DFT results

compound  space group  theory  remark  result
AgCrO4  P-1  Boltzmann equation in r2SCAN+U  without scattering by spins  ratio of the best direction's lattice thermal conductivity to the worst's at 300 K by the Boltzmann equation in r2SCAN+U 4.26; lattice thermal conductivity in its worst direction at 300 K by the Boltzmann equation in r2SCAN+U 0.85 W/(m K); mean lattice thermal conductivity at 300 K by the Boltzmann equation in r2SCAN+U 2.36 W/(m K)
spinel nickel orthogermanate  -  Boltzmann equation in r2SCAN+U  without scattering by spins  ratio of the best direction's lattice thermal conductivity to the worst's at 300 K by the Boltzmann equation in r2SCAN+U 1.00; lattice thermal conductivity in r2SCAN+U at 300 K in the worst direction 37.2 W/(m K); mean lattice thermal conductivity at 300 K by the Boltzmann equation in r2SCAN+U 37.18 W/(m K)
LiNbO3-type nickel titanium oxide  -  Boltzmann equation in r2SCAN+U  without scattering by spins  ratio of the best direction's lattice thermal conductivity to the worst's at 300 K by the Boltzmann equation in r2SCAN+U 1.01; lattice thermal conductivity in its worst direction at 300 K by the Boltzmann equation in r2SCAN+U 13.29 W/(m K); mean lattice thermal conductivity in r2SCAN+U at 300 K 13.33 W/(m K)
MnPd$_{3}$O$_{6}$  Cmmm, no. 65  Boltzmann equation in r2SCAN+U  without scattering by spins  ratio of the best direction's lattice thermal conductivity to the worst's at 300 K by the Boltzmann equation in r2SCAN+U 1.53; lattice thermal conductivity in its worst direction at 300 K by the Boltzmann equation in r2SCAN+U 18.60 W/(m K); mean lattice thermal conductivity in r2SCAN+U at 300 K 23.4 W/(m K)
Li$_{5}$Cu$_{6}$(P$_{2}$O$_{7}$)$_{4}$  P-1, no. 2  Boltzmann equation in r2SCAN+U  without scattering by electrons or spins; metallic, and in good metals electrons carry most of the heat; the lattice part leaves out scattering by electrons, so may be too high  ratio of the best direction's lattice thermal conductivity to the worst's at 300 K by the Boltzmann equation in r2SCAN+U 1.66; lattice thermal conductivity in its worst direction at 300 K by the Boltzmann equation in r2SCAN+U 1.04 W/(m K); mean lattice thermal conductivity in r2SCAN+U at 300 K 1.49 W/(m K)
Tm$_{2}$CuO$_{4}$  P2$_{1}$/c, no. 14  Boltzmann equation in r2SCAN+U  without scattering by spins  ratio of the best direction's lattice thermal conductivity to the worst's at 300 K by the Boltzmann equation in r2SCAN+U 1.37; lattice thermal conductivity in its worst direction at 300 K by the Boltzmann equation in r2SCAN+U 7.87 W/(m K); mean lattice thermal conductivity in r2SCAN+U at 300 K 9.61 W/(m K)
perovskite scandium chromite  -  Boltzmann equation in r2SCAN+U  without scattering by spins  ratio of the best direction's lattice thermal conductivity to the worst's at 300 K by the Boltzmann equation in r2SCAN+U 1.24; lattice thermal conductivity in its worst direction at 300 K by the Boltzmann equation in r2SCAN+U 5.40 W/(m K); mean lattice thermal conductivity in r2SCAN+U at 300 K 5.97 W/(m K)
Ba$_{2}$NiUO$_{6}$  Fm-3m, no. 225  Boltzmann equation in r2SCAN+U  without scattering by spins  ratio of the best direction's lattice thermal conductivity to the worst's at 300 K by the Boltzmann equation in r2SCAN+U 1.00; lattice thermal conductivity in its worst direction at 300 K by the Boltzmann equation in r2SCAN+U 4.59 W/(m K); mean lattice thermal conductivity at 300 K by the Boltzmann equation in r2SCAN+U 4.59 W/(m K); mean lattice thermal conductivity in r2SCAN+U at 300 K in grains of 50 nm 3.3 W/(m K)